First-principles data

* KInI4 (I-4): DFT-r2SCAN volume 49.8 Å³/atom
* BiFeS2Cl (Pnma): DFT-r2SCAN volume 21.7 Å³/atom